{"compound": "SrTiIr2Al", "space_group": "I-4m2", "method": "r2SCAN", "quadrupole coupling size (Ti) [MHz]": 15.1, "highest NQR line (Ti) [MHz]": 3.23, "field gradient Vzz (Al) [×10²¹ V/m²]": 0.66, "field gradient's asymmetry (Al)": 0.00, "quadrupole coupling size (Al) [MHz]": 2.33, "highest NQR line (Al) [MHz]": 0.699}
{"compound": "SrNi2Ga2", "space_group": "I4/mmm", "method": "r2SCAN", "quadrupole coupling size (Ni) [MHz]": 3.63, "highest NQR line (Ni) [MHz]": 1.81, "field gradient Vzz (Ga) [×10²¹ V/m²]": 5.00, "field gradient's asymmetry (Ga)": 0.00, "quadrupole coupling size (Ga) [MHz]": 20.7, "highest NQR line (Ga) [MHz]": 10.3}
{"compound": "Zn6CuNi2", "space_group": "#164", "method": "r2SCAN", "quadrupole coupling size (Cu) [MHz]": 1.41, "highest NQR line (Cu) [MHz]": 0.707}
{"compound": "Mn6VGe", "space_group": "#123", "method": "r2SCAN", "quadrupole coupling size (Ge) [MHz]": 2.92, "highest NQR line (Ge) [MHz]": 0.487}
{"compound": "CuCsO2", "space_group": "#63", "method": "r2SCAN", "quadrupole coupling size (Cu) [MHz]": 53.8, "highest NQR line (Cu) [MHz]": 27.1, "field gradient Vzz (O) [×10²¹ V/m²]": -10.9, "field gradient's asymmetry (O)": 0.11, "quadrupole coupling size (O) [MHz]": 6.78, "highest NQR line (O) [MHz]": 2.03}
{"compound": "La3Ga3Al2SnO14", "space_group": "P321", "method": "r2SCAN", "quadrupole coupling size (Ga) [MHz]": 25.8, "highest NQR line (Ga) [MHz]": 12.9, "field gradient Vzz (Al) [×10²¹ V/m²]": -1.80, "field gradient's asymmetry (Al)": 0.00, "quadrupole coupling size (Al) [MHz]": 6.39, "highest NQR line (Al) [MHz]": 1.92}
{"compound": "K2N2Se", "space_group": "#15", "method": "r2SCAN+rVV10", "quadrupole coupling size (N) [MHz]": 5.15, "highest NQR line (N) [MHz]": 3.86, "field gradient Vzz (Se) [×10²¹ V/m²]": 0.27, "field gradient's asymmetry (Se)": 0.62}
{"compound": "TlUO8HSe2", "space_group": "#14", "method": "r2SCAN", "quadrupole coupling size (H) [MHz]": 0.204, "highest NQR line (H) [MHz]": 0.161}